First-principles data

Compound & Symmetry & System & Method & Remark & Result \\
\hline
MgCd$_3$Zn$_2$S$_6$ & #156 & on the lattice of MgCd3Zn2Se6 & PET-OMAD-S+D3(BJ) (machine-learned potential) & - & single-crystal elastic constant C44 19.31 GPa; ν (Hill average) 0.253; polycrystalline longitudinal elastic wave velocity v$_l$ 4.144 km/s; speed of sound (shear waves, polycrystal) 2.382 km/s; Debye temperature Θ$_D$ from the average sound velocity 269.3 K \\
Pb$_5$Se$_4$Te & #160 & - & MN12-SX & - & computed direct gap E$_g$,dir 2.032 eV \\
W4Mo3 & R-3m & +1.2% biaxial strain in the (0001) plane & PBEsol & - & D(E) averaged from about 0.2 eV below to about 0.2 eV above E$_F$ 0.513 states/eV per atom; energy relative to the unstrained structure 7.041 meV per atom; avg. in-plane stress (+ = tension) 6.005 GPa \\
Sr$_3$In$_2$O$_6$ & #139 & +0.75% biaxial strain in the (001) plane & r2SCAN & - & direction-averaged hole mass m$_h$ (harmonic mean) 0.878 m_e; energy relative to the unstrained structure 1.194 meV per atom; avg. in-plane stress (+ = tension) 1.812 GPa \\
InGa$_4$P$_3$Bi$_2$ & #160 & - & MACE-MPA-0 (machine-learned potential) & - & Voigt–Reuss–Hill shear modulus 19.88 GPa; Young's modulus (Voigt–Reuss–Hill average) 53.13 GPa; single-crystal elastic constant C11 80.37 GPa; single-crystal elastic constant C12 40.13 GPa; single-crystal elastic constant C13 37.48 GPa; single-crystal elastic constant C33 97.65 GPa \\
Sc5In3 & Cmmm & - & r2SCAN & doubtful: it relaxed to a cell whose proportions differ from the given one's by over 8% & D(E) averaged from about 0.2 eV below to about 0.2 eV above E$_F$ 1.212 states/eV per atom; Voigt–Reuss–Hill shear modulus 21.70 GPa; Young's modulus (Voigt–Reuss–Hill average) 58.12 GPa; ν (Hill average) 0.339; polycrystalline longitudinal elastic wave velocity v$_l$ 4.176 km/s; speed of sound (shear waves, polycrystal) 2.060 km/s \\
BaAg$_2$GeSSe$_3$ & #8 & -2.25% uniaxial strain along [100], other dimensions held & HSE06 & - & computed band gap E$_g$ 1.10 eV \\
Nb2SiSe2 & R-3m & - & vdW-DF2 & - & D(E) averaged from about 0.2 eV below to about 0.2 eV above E$_F$ 0.461 states/eV per atom \\
TiRhPtZn & #119 & - & PBEsol & - & average volume per atom 14.1 Å^3/atom \\
Sn3Se4 & C2/m & - & OFR2 & - & D(E) averaged from about 0.2 eV below to about 0.2 eV above E$_F$ 0.405 states/eV per atom \\
CuNiAl12 & R-3 & -1.5% uniaxial strain along [11-20] & PET-MAD-S 1.6 (machine-learned potential) & - & average volume per atom 14.8 Å^3/atom \\
CoAgCu$_2$ & #10 & - & LDA & - & computed band gap E$_g$ 0.00 eV \\
Ru$_3$GaGe$_2$ & #191 & P6/mmm order with 60% unlike pairs & r2SCAN & - & lattice constant a 5.403 Å; c-axis lattice parameter 3.927 Å; ρ 8.666 g/cm3; average distance from each atom to its closest neighbor 2.540 Å \\
Rh$_6$PtCu & #12 & - & LDA & - & D(E) averaged from about 0.2 eV below to about 0.2 eV above E$_F$ 1.277 states/eV per atom \\
Ba2WO5 & Pnma & +1.5% shear strain between [001] and [100] & HSE06 & - & average distance from each atom to its closest neighbor 2.087 Å; shortest center-to-vertex distance in the Ba coordination polyhedron 2.589 Å; longest Ba bond length in the first coordination shell 3.004 Å \\
Mn$_2$CoIn & #216 & - & PBEsol & doubtful & orbital part of the moment on the most strongly magnetic element 0.015 μB \\
WMo$_2$O$_8$ & #164 & +1% biaxial strain in the (001) plane & r²SCAN+rVV10 & - & D(E) averaged from about 0.4 eV below to about 0.4 eV above E$_F$ 0.281 states/eV per atom; energy relative to the unstrained structure 1.409 meV per atom; avg. in-plane stress (+ = tension) 1.373 GPa \\
Ba$_2$PbS$_3$ & #164 & - & TASK & - & m$_e$* 0.51 m_e \\
NiTiO$_3$ & #155 & -4.5% biaxial strain in the (0001) plane, other dimensions held & PBEsol+DMFT & not the ground state & largest screened d-shell local moment in the paramagnetic phase 1.804 μB; maximum instantaneous local moment of a d shell 1.865 μB \\
Ta11Cr & Cmmm & +0.8% biaxial strain in the (100) plane & r2SCAN & - & lattice constant a 4.588 Å; lattice constant b 13.99 Å; c-axis lattice parameter 6.611 Å; ρ 15.99 g/cm3; average distance from each atom to its closest neighbor 2.793 Å; shortest center-to-vertex distance in the Cr coordination polyhedron 2.765 Å \\
NbVN$_2$ & #44 & - & PET-OMat-S (machine-learned potential) & - & average volume per atom 9.9 Å^3/atom \\
rock-salt YN & Fm-3m & +1.5% uniaxial strain along [001] & TM & - & energy relative to the unstrained structure 2.854 meV per atom; uniaxial stress (tension positive) 4.269 GPa \\
Zn$_3$Se$_2$Te & #119 & +1% uniaxial strain along [100] & HSE06 & - & average volume per atom 25.1 Å^3/atom \\
Zr$_2$IrRu$_3$ & #166 & - & PBEsol & - & D(E) averaged from about 0.2 eV below to about 0.2 eV above E$_F$ 1.116 states/eV per atom \\